Simulation summary

Compound, Space group, Case, expt., Method, Remark, Bulk modulus [GPa]
ZrScFe₇, "Cm, #8", -, -, MACE-MPA-0 (machine-learned potential), -, 141
Ti₂CrPt, "Ama2, #40", -, -, MACE-MPA-0 (machine-learned potential), not the ground state, 162
Al₅SiS₄, "I4/m, #87", -, -, PET-OMAD-S (machine-learned potential), -, 60
Cs₅AgAs₂, "R3̄m, #166", -, -, r2SCAN, -, 16
TaAu₃, "I4/mmm, #139", -, -, HSE06, -, 199
TePCl, "P3m1, #156", with the lattice vectors of TeAsCl, -, HSE06+D3, -, 16
Pd₆PbSb, "C2/m, #12", atomic ordering with C2/m symmetry, -, MACE-MPA-0 (machine-learned potential), -, 137
LaOH, "R3̄m, #166", -, -, PBEsol, -, 93
NaAgGaAlO₄, "C2, #5", -, -, SevenNet-l3i5 (machine-learned potential), -, 91
Mg₄SSe₃, "Pmm2, #25", -, -, MACE-MPA-0 (machine-learned potential), -, 50
Ti₅Pt₃, "P4̄m2, #115", -, -, EAM (force field), -, 153
Co₄NiCu, "P3m1, #156", -, -, PET-OMat-S (machine-learned potential), -, 174
Pd₂CuSn, "P4/mmm, #123", -, -, LDA, -, 183
ScZr₂In₃, "Cmmm, #65", -, -, MACE-MPA-0 (machine-learned potential), -, 86
GaGeS₃, "P3̄1m, #162", -, -, PET-OMAD-S+D3(BJ) (machine-learned potential), -, 42
BaLa₂Co, "R3̄m, #166", -, -, PET-OMat-S (machine-learned potential), -, 18
Ag₂HgSiSeTe₃, "P1, #1", -, -, MACE-MPA-0 (machine-learned potential), -, 18
Cu5Al7, Amm2, -, -, EAM (force field), -, 99
Ti₆Ga₂C, "Fm3̄m, #225", -, -, PET-OMat-S (machine-learned potential), -, 127
NbAg2, Immm, -, -, PET-OMat-S (machine-learned potential), -, 129
Cs₃SO₄F, "I4/mcm, #140", -, -, PBEsol, -, 28
AsI₂, "P1̄, #2", -, -, PBEsol+D3, -, 25
scheelite-type CaMoO4, I41/a, -, bulk modulus = 83 GPa, vdW-DF-cx, -, 82
ZrCuSi, "P6₃/mmc, #194", -, -, HSE06, -, 147